First-principles data

[r2SCAN] Rh in Fm-3m, in compression along [110], other stresses relaxed (remark: past the first instability in r2SCAN): Rh–Rh distance for the most elongated neighbor pair under 19% compressive strain = 2.889 Å, Rh–Rh distance for the most elongated neighbor pair under 20% compressive strain = 2.916 Å, Rh–Rh distance for the most elongated neighbor pair under 22% compressive strain = 2.961 Å